| Compound | Space group | Case | Theory | Remark | Result |
|---|---|---|---|---|---|
| trigonal NiKIO6 | #149 | at 300 kelvin | r2SCAN | - | wavenumber below which vibrational modes carry 50% of the heat current 86 cm^-1; wavenumber below which vibrational modes carry 90% of the heat current 255 cm^-1 |
| orthorhombic BaIrIn2 intermetallic | #63 | - | PBEsol + SOC | - | superconducting energy gap 0.041 meV; London penetration depth λ_L 75 nm; superconducting coherence length 1600 nm; phonon-enhanced Sommerfeld coefficient 6.5 mJ/(K² mol of formula units); spin-summed density of states at the Fermi energy 0.48 per eV per atom; unscreened plasma energy ħω_pl 3.2 eV |
| elpasolite InNaK2F6 | - | - | r2SCAN | has imaginary modes | min. phonon freq. (imag. as negative) -78 cm^-1; highest lattice vibrational frequency 539 cm^-1; maximum ω_LO(Γ) 538 cm^-1 |
| PbICl | Pnma | I 3d5/2 core level | HSE06 | - | binding energy E_B (E_VBM = 0) 614.15 eV |